Simulation summary

| crystal | functional | interfacial energy γ [J/m2] |
|---|---|---|
| VIr3/GaAs(110) | r2SCAN | 0.87 |
| MoP/H-terminated diamond(111) | r2SCAN | 0.62 |
| Be/β-Ga2O3(100) | r2SCAN | -3.39 |
| TaSn2/SiGe(110) | r2SCAN | 1.00 |
| Ta2Si on Si(001), with segregated S | r2SCAN | 1.28 |
| Be on GaAs(110) | r2SCAN | 1.73 |
| PtSn2/Ge(110) | r2SCAN | 0.71 |
| Co/SiGe(110) | r2SCAN | 1.00 |
| MgRh/AlN(0001) | r2SCAN | 2.03 |
| MoAl5 on AlN(000-1) | r2SCAN | 1.82 |
| Ir2Si on Si(001), with segregated C | r2SCAN | 0.29 |
| ScCu2Ga/3C-SiC(110) | r2SCAN | 1.81 |